ISrTe2 (space group Cmcm, orthorhombic) by r²SCAN+rVV10 → formation energy -1.21 eV per atom
K3Nb3O6(BO3)2 (space group P31m) by r²SCAN+rVV10 → formation energy -2.79 eV per atom
InMg2Pd (space group P4/mmm, tetragonal) by r²SCAN+rVV10 → formation energy -0.39 eV per atom
Cd2LaO6Sb (space group P-1, triclinic) by r2SCAN meta-GGA → formation energy -2.07 eV per atom